First-principles data

* tetragonal ZrNi4Ge2 (space group #136): DFT-r2SCAN shear modulus 75 GPa, Young modulus 199 GPa